First-principles data

Mn2CoKO6 (space group P-31m), temperature: 300 by r²SCAN+U => four-phonon scattering fraction for heat-carrying modes at 300 K from the Boltzmann transport equation with r2SCAN+U 10.5 %, mean free path at which the normalized cumulative κ_ph reaches 0.5 at 300 K in r²SCAN+U BTE calculations 32.6 nm
CoTa11Si4 (space group P-1) by DFT-r2SCAN => theoretical density 13.72 g cm⁻³, energy relative to competing phases 112 meV atom⁻¹, cohesive energy (E_coh) 7.33 eV/atom, Fermi-level density of states 0.52 per eV per atom